Simulation summary

Calculations on La6Co2Au (Immm) with DFT (r2SCAN) yield a 5d-projected local density of states at the Fermi level per eV per lanthanum atom of 0.82, a 4f-projected local density of states at the Fermi level per eV per lanthanum atom of 0.081, a 3d-projected local density of states at the Fermi level per eV per cobalt atom of 0.44 and a 5d-projected local density of states at the Fermi level per eV per gold atom of 0.070. Calculations on Fe1 La1 Mg1 Ni1 O6 (Pc) with r²SCAN+U yield a 5d-projected local density of states at the Fermi level per eV per lanthanum atom of 0.001, a 4f-projected local density of states at the Fermi level per eV per lanthanum atom of 0.001, a 3d-projected local density of states at the Fermi level per eV per nickel atom of 0.013, a 3d-projected local density of states at the Fermi level per eV per iron atom of 0.028 and a 2p-projected local density of states at the Fermi level per eV per oxygen atom of 0.018. Calculations on V12PdGa3 (Pmmm) with DFT (r2SCAN) yield a 3d-projected local density of states at the Fermi level per eV per vanadium atom of 1.18, a 4d-projected local density of states at the Fermi level per eV per palladium atom of 0.27, a 4s-projected local density of states at the Fermi level per eV per gallium atom of 0.021 and a 4p-projected local density of states at the Fermi level per eV per gallium atom of 0.23. Calculations on Ni1 Sn3 V12 (Pmmm) with DFT (r2SCAN) yield a 3d-projected local density of states at the Fermi level per eV per vanadium atom of 1.00, a 3d-projected local density of states at the Fermi level per eV per nickel atom of 0.79, a 5s-projected local density of states at the Fermi level per eV per tin atom of 0.013 and a 5p-projected local density of states at the Fermi level per eV per tin atom of 0.17. With DFT (r2SCAN), we obtain for Ga3 Mg2 Rh1 (P63/mmc) a 4d-projected local density of states at the Fermi level per eV per rhodium atom of 0.46, a 4s-projected local density of states at the Fermi level per eV per gallium atom of 0.058 and a 4p-projected local density of states at the Fermi level per eV per gallium atom of 0.40. With DFT (r2SCAN), we obtain for P2 Pa1 (P4/nmm) a 6d-projected local density of states at the Fermi level per eV per protactinium atom of 0.23, a 5f-projected local density of states at the Fermi level per eV per protactinium atom of 1.03 and a 3p-projected local density of states at the Fermi level per eV per phosphorus atom of 0.16. Calculations on Au1 Pd6 Sn2 (C2/m) with DFT (r2SCAN) yield a 4d-projected local density of states at the Fermi level per eV per palladium atom of 0.27, a 5d-projected local density of states at the Fermi level per eV per gold atom of 0.081, a 5s-projected local density of states at the Fermi level per eV per tin atom of 0.071 and a 5p-projected local density of states at the Fermi level per eV per tin atom of 0.39. With DFT (r2SCAN), we obtain for Mo3 V4 W4 (C2/m) a 3d-projected local density of states at the Fermi level per eV per vanadium atom of 0.65, a 5d-projected local density of states at the Fermi level per eV per tungsten atom of 0.28 and a 4d-projected local density of states at the Fermi level per eV per molybdenum atom of 0.31. Calculations on Pd1 Pt4 Rh1 (Fddd) with DFT (r2SCAN) yield a 4d-projected local density of states at the Fermi level per eV per rhodium atom of 1.74, a 4d-projected local density of states at the Fermi level per eV per palladium atom of 1.19 and a 5d-projected local density of states at the Fermi level per eV per platinum atom of 1.31. Calculations on La4Bi3 (I-43d) with r²SCAN+rVV10 yield a 5d-projected local density of states at the Fermi level per eV per lanthanum atom of 0.99, a 4f-projected local density of states at the Fermi level per eV per lanthanum atom of 0.078, a 6s-projected local density of states at the Fermi level per eV per bismuth atom of 0.007 and a 6p-projected local density of states at the Fermi level per eV per bismuth atom of 0.071. With r²SCAN+U+rVV10, we obtain for Br9 Cs3 K1 Mn2 (P-3m1) a 3d-projected local density of states at the Fermi level per eV per manganese atom of 0.31 and a 4p-projected local density of states at the Fermi level per eV per bromine atom of 0.21. Calculations on LaCo2As2 (P4/nmm) with DFT (r2SCAN) yield a 5d-projected local density of states at the Fermi level per eV per lanthanum atom of 0.44, a 4f-projected local density of states at the Fermi level per eV per lanthanum atom of 0.088, a 3d-projected local density of states at the Fermi level per eV per cobalt atom of 0.74, a 4s-projected local density of states at the Fermi level per eV per arsenic atom of 0.022 and a 4p-projected local density of states at the Fermi level per eV per arsenic atom of 0.22. With DFT (r2SCAN), we obtain for In2 Pt9 Sb1 (P4/mmm) a 5d-projected local density of states at the Fermi level per eV per platinum atom of 0.60, a 5s-projected local density of states at the Fermi level per eV per indium atom of 0.058, a 5p-projected local density of states at the Fermi level per eV per indium atom of 0.033, a 5s-projected local density of states at the Fermi level per eV per antimony atom of 0.002 and a 5p-projected local density of states at the Fermi level per eV per antimony atom of 0.055. Calculations on Al20 Cr2 U1 (Fd-3m) with DFT (r2SCAN) yield a 6d-projected local density of states at the Fermi level per eV per uranium atom of 0.50, a 5f-projected local density of states at the Fermi level per eV per uranium atom of 2.53, a 3d-projected local density of states at the Fermi level per eV per chromium atom of 0.87 and a 3p-projected local density of states at the Fermi level per eV per aluminum atom of 0.20. With DFT (r2SCAN), we obtain for Ca1 In5 (Immm) a 3d-projected local density of states at the Fermi level per eV per calcium atom of 0.38, a 5s-projected local density of states at the Fermi level per eV per indium atom of 0.084 and a 5p-projected local density of states at the Fermi level per eV per indium atom of 0.33. Calculations on Al6 Ba2 Ga1 Pd1 (R-3m) with DFT (r2SCAN) yield a 5d-projected local density of states at the Fermi level per eV per barium atom of 0.34, a 4d-projected local density of states at the Fermi level per eV per palladium atom of 0.084, a 4s-projected local density of states at the Fermi level per eV per gallium atom of 0.048, a 4p-projected local density of states at the Fermi level per eV per gallium atom of 0.16 and a 3p-projected local density of states at the Fermi level per eV per aluminum atom of 0.21. With DFT (r2SCAN), we obtain for La2 Ni4 P3 (I-4m2) a 5d-projected local density of states at the Fermi level per eV per lanthanum atom of 0.36, a 4f-projected local density of states at the Fermi level per eV per lanthanum atom of 0.052, a 3d-projected local density of states at the Fermi level per eV per nickel atom of 0.24 and a 3p-projected local density of states at the Fermi level per eV per phosphorus atom of 0.14. Calculations on Co6 Dy3 Sn5 (Immm) with DFT (r2SCAN) yield a 5d-projected local density of states at the Fermi level per eV per dysprosium atom of 0.55, a 3d-projected local density of states at the Fermi level per eV per cobalt atom of 0.80, a 5s-projected local density of states at the Fermi level per eV per tin atom of 0.029 and a 5p-projected local density of states at the Fermi level per eV per tin atom of 0.29. With DFT (r2SCAN), we obtain for Ir1 Ni1 Sc1 Si2 (I-4m2) a 3d-projected local density of states at the Fermi level per eV per scandium atom of 0.74, a 3d-projected local density of states at the Fermi level per eV per nickel atom of 0.41, a 5d-projected local density of states at the Fermi level per eV per iridium atom of 0.44 and a 3p-projected local density of states at the Fermi level per eV per silicon atom of 0.22. With DFT (r2SCAN), we obtain for Fe1 Mn2 V3 (P4/mmm) a 3d-projected local density of states at the Fermi level per eV per vanadium atom of 0.58, a 3d-projected local density of states at the Fermi level per eV per manganese atom of 0.30 and a 3d-projected local density of states at the Fermi level per eV per iron atom of 0.18. Calculations on Co2 Se6 Ta9 (P-62m) with DFT (r2SCAN) yield a 3d-projected local density of states at the Fermi level per eV per cobalt atom of 0.69, a 5d-projected local density of states at the Fermi level per eV per tantalum atom of 0.55 and a 4p-projected local density of states at the Fermi level per eV per selenium atom of 0.070. Calculations on Cu1 Mo3 S4 (P-1) with DFT (r2SCAN) yield a 3d-projected local density of states at the Fermi level per eV per copper atom of 0.35, a 4d-projected local density of states at the Fermi level per eV per molybdenum atom of 0.99 and a 3p-projected local density of states at the Fermi level per eV per sulfur atom of 0.33. With DFT (r2SCAN), we obtain for Li4 S8 Sc3 U1 (R-3m) a 3d-projected local density of states at the Fermi level per eV per scandium atom of 0.21, a 6d-projected local density of states at the Fermi level per eV per uranium atom of 0.15, a 5f-projected local density of states at the Fermi level per eV per uranium atom of 0.58 and a 3p-projected local density of states at the Fermi level per eV per sulfur atom of 0.024. With DFT (r2SCAN), we obtain for Al2 Cu1 La1 Si1 (I4mm) a 5d-projected local density of states at the Fermi level per eV per lanthanum atom of 0.38, a 4f-projected local density of states at the Fermi level per eV per lanthanum atom of 0.11, a 3d-projected local density of states at the Fermi level per eV per copper atom of 0.052, a 3p-projected local density of states at the Fermi level per eV per aluminum atom of 0.14 and a 3p-projected local density of states at the Fermi level per eV per silicon atom of 0.27.